Compound & Symmetry & Theory & Result \\
\hline
monoclinic MnCr2Se6 & C2/m & r²SCAN+rVV10 & magnetic polarization J 0.48 T; spin polarization P at the Fermi energy 50 % \\
Ca2Pt2O7 & Fd-3m & r²SCAN & magnetic polarization J 0.17 T; spin polarization P at the Fermi energy -76 % \\
hexagonal Ta5S8 & P6_3/mmc & r²SCAN & magnetic polarization J 0.059 T; spin polarization P at the Fermi energy 74 % \\
monoclinic K2ScUS4 & P2/m & r²SCAN & magnetic polarization J 0.17 T; spin polarization P at the Fermi energy 87 % \\
rhombohedral Zr3Fe8Al & R3m & r²SCAN & magnetic polarization J 1.01 T; spin polarization P at the Fermi energy 11 % \\
tetragonal Eu4Bi2O & I4/mmm & r²SCAN+rVV10 & magnetic polarization J 1.61 T; spin polarization P at the Fermi energy 100 % \\
tetragonal V5Ru4Rh & P4/mmm & r²SCAN & magnetic polarization J 0.44 T; spin polarization P at the Fermi energy 73 % \\
trigonal Li2PuBr6 & P-31m & r²SCAN+rVV10 & magnetic polarization J 0.18 T \\
CeEu4S5 & I4/mmm & r²SCAN & magnetic polarization J 0.055 T; spin polarization P at the Fermi energy 16 % \\
trigonal EuCrOsO6 & P-31c & r²SCAN & magnetic polarization J 1.13 T; spin polarization P at the Fermi energy 100 % \\
rhombohedral CsNa2GdBr6 & R3 & r²SCAN+rVV10 & magnetic polarization J 0.24 T \\
tetragonal URh5Zn2 & I4/mmm & r²SCAN & magnetic polarization J 0.050 T; spin polarization P at the Fermi energy -19 % \\
cubic TaNbWMn & F-43m & r²SCAN & magnetic polarization J 0.13 T; spin polarization P at the Fermi energy -58 % \\
monoclinic K2Y2PaSe6 & C2/m & r²SCAN+rVV10 & magnetic polarization J 0.034 T \\
rhombohedral EuHgBr2 & R-3m & r²SCAN+rVV10 & magnetic polarization J 0.55 T \\
tetragonal Mn3Rh4Sn & I4/mmm & r²SCAN & magnetic polarization J 1.36 T; spin polarization P at the Fermi energy 45 % \\
hexagonal YFe3Co2 & P6/mmm & r²SCAN & magnetic polarization J 1.45 T; spin polarization P at the Fermi energy -54 % \\
Li12Mo5O17 & P-1 & r²SCAN+U & magnetic polarization J 0.037 T \\
tetragonal LaCeO2Cl2 & P4mm & r²SCAN+U & magnetic polarization J 0.10 T \\
Tl3UBr2Cl6 & C2/m & r²SCAN+rVV10 & magnetic polarization J 0.029 T \\
YNb3Fe8 & P3m1 & r²SCAN & magnetic polarization J 1.11 T; spin polarization P at the Fermi energy 29 % \\
rhombohedral Gd5Fe2B6 & R-3m & r²SCAN & magnetic polarization J 2.02 T; spin polarization P at the Fermi energy 13 % \\
hexagonal La2Co2Cl & P-6m2 & r²SCAN & magnetic polarization J 0.25 T; spin polarization P at the Fermi energy -48 % \\
orthorhombic RhCu6Au2 & Amm2 & r²SCAN & magnetic polarization J 0.041 T; spin polarization P at the Fermi energy -8 % \\
trigonal Cs3Na2PuCl9 & P-3m1 & r²SCAN+rVV10 & magnetic polarization J 0.10 T \\
trigonal Cs3NaPu2Br9 & P-3m1 & r²SCAN+rVV10 & magnetic polarization J 0.23 T; spin polarization P at the Fermi energy 100 % \\
monoclinic Ra2EuUO6 & P2_1/c & r²SCAN & magnetic polarization J 0.46 T; spin polarization P at the Fermi energy 100 % \\
tetragonal ZrMn4Pt15 & P4/mmm & r²SCAN & magnetic polarization J 0.71 T; spin polarization P at the Fermi energy 21 % \\
orthorhombic Cs5Fe3O6 & P2_12_12_1 & r²SCAN+U & magnetic polarization J 0.11 T \\
monoclinic PuNb2O8 & C2/m & r²SCAN+U & magnetic polarization J 0.17 T \\
triclinic W2NCl8 & P-1 & r²SCAN+U+rVV10 & magnetic polarization J 0.043 T \\
monoclinic Ba3Ag4Ga2 & C2/m & r²SCAN & magnetic polarization J 0.047 T; spin polarization P at the Fermi energy 1 % \\